Computed values

* ScIn3O6 (R32, #155), R32 configuration, 50% heteroatomic pairs: WC (remark: doubtful: it includes the strain energy of another functional's geometry) energy relative to the ordered R3 structure 1.136 meV per atom
* Sc3GaO6 (R32, #155), R32 configuration, 50% heteroatomic pairs: r2SCAN (remark: doubtful: it includes the strain energy of another functional's geometry) energy relative to the ordered R3 structure 9.345 meV per atom
* Al3GaO6 (R-3, #148), R-3 configuration, 50% heteroatomic pairs: PET-MAD-S 1.6 (machine-learned potential) energy relative to the ordered R3 structure 2.719 meV per atom